Ti4AuC2Sb (P-6m2, hexagonal), (11-20)-oriented surface, 7.8 Å thick film | PBEsol | E_vac − EF: 3.9 eV
TiWMoAl (F-43m, cubic), (110)-oriented surface, 4.4 Å thick film | HSE06 | E_vac − EF: 4.6 eV
AuCu3-type YbSn3, (111)-oriented surface, 5.3 Å thick film | r²SCAN+D3(BJ) | E_vac − EF: 3.6 eV
Hf2TaSSe5, point defect Bi_Ta in a sheet, 1 out of 5 | BEEF-vdW | E_vac − EF: 5.2 eV
TaPdNiTe3 (P21/m), sheet, 1 layer | r²SCAN+D3(BJ) | E_vac − EF: 4.7 eV
Ba3FeSb2O6 (P-3m1, trigonal), (10-10)-oriented surface, 10.0 Å thick film | vdW-DF (remark: not the ground state) | E_vac − EF: 2.6 eV
AuBi2Te (R-3m, rhombohedral), (11-20)-oriented surface, 4.2 Å thick film | r2SCAN | E_vac − EF: 4.1 eV
TaCu5 (P4/mmm, tetragonal), (101)-oriented surface, 5.2 Å thick film | HSE06 | E_vac − EF: 4.5 eV
Sc3Au2Cu (P4/mmm, tetragonal), (110)-oriented surface, 9.4 Å thick film | HSE06 | E_vac − EF: 3.7 eV
ZrB2, (10-11)-cut slab, approx. thickness 13 Å, Ti instead of the outermost Zr | r2SCAN | E_vac − EF: 4.7 eV
Nb2RhAl3 (P6_3/mmc, hexagonal), (10-10)-oriented surface, 13.5 Å thick film | r²SCAN+SOC | E_vac − EF: 3.9 eV
Ti2Te2P (R-3m, rhombohedral), atomically thin sheet, 2 monolayers | r²SCAN+D3(BJ) | E_vac − EF: 5.0 eV
TiTaNbIr (F-43m, cubic), (110)-oriented surface, 6.7 Å thick film | r2SCAN | E_vac − EF: 4.5 eV
Ta3WRu2, (101) film, about 9 Å thick ({310} on the underlying cubic axes), with Pt for the outermost Ru | PBEsol | E_vac − EF: 4.7 eV
IrPTe (Pmn2_1, orthorhombic), (010)-oriented surface, 4.9 Å thick film | HSE06 (remark: doubtful) | E_vac − EF: 4.8 eV
Pt8PdCu2 (C2/m, monoclinic), (001)-oriented surface, 11.8 Å thick film | HSE06 | E_vac − EF: 5.2 eV
YPdBC (P4/nmm, tetragonal), (100)-oriented surface, 7.4 Å thick film | BEEF-vdW | E_vac − EF: 3.7 eV
In2SnMoO8 (Cmmm, orthorhombic), (100)-oriented surface, 10.0 Å thick film | LAK | E_vac − EF: 7.5 eV
L10 TaIr, (110)-oriented surface, 4.0 Å thick film | r²SCAN+SOC | E_vac − EF: 4.4 eV
MgSc5Ir4 (P4/mmm, tetragonal), (110)-oriented surface, 8.9 Å thick film | PBEsol | E_vac − EF: 4.0 eV
MgNi4P2 (R-3m, rhombohedral), (11-20)-oriented surface, 9.4 Å thick film | LDA | E_vac − EF: 4.8 eV
CrCo5, (100)-cut slab, film thickness ~7 Å, {110}-oriented with respect to the parent cubic axes, Mn in place of the outermost Co | PBEsol (remark: doubtful) | E_vac − EF: 4.0 eV
YbFe4Ge2 (P4_2/mnm, tetragonal), (100)-oriented surface, 7.1 Å thick film | rMS-RPBEl | E_vac − EF: 4.2 eV
Zr2TaC2N (P3m1, trigonal), (11-20)-oriented surface, 8.1 Å thick film | r2SCAN | E_vac − EF: 3.0 eV
BaInP (P4/nmm, tetragonal), (100)-oriented surface, 11.3 Å thick film | GAM | E_vac − EF: 3.2 eV
Cu8In (I4/mmm, tetragonal), (100)-oriented surface, 7.8 Å thick film | r²SCAN+D3(BJ) (remark: doubtful) | E_vac − EF: 4.5 eV
BaPd2Ga (R-3m, rhombohedral), (11-20)-oriented surface, 8.8 Å thick film | r2SCAN | E_vac − EF: 3.1 eV
ordered Hf0.5Zr0.25Ti0.25N (P3m1, trigonal), (11-20)-oriented surface, 6.2 Å thick film | r2SCAN | E_vac − EF: 3.9 eV
Sc4CoCu3 (P4/mmm, tetragonal), (110)-oriented surface, 4.5 Å thick film | r2SCAN (remark: doubtful) | E_vac − EF: 3.5 eV
Ru4RhPt3 (P4mm), (110) surface, 9.5 Å film | HSE06 | E_vac − EF: 5.2 eV
YScSe2 (P-3m1, trigonal), (11-20)-oriented surface, 9.5 Å thick film | r²SCAN+SOC | E_vac − EF: 2.8 eV
Au4Ag7Sb (C2/m, monoclinic), (110)-oriented surface, 11.2 Å thick film | PBEsol | E_vac − EF: 4.6 eV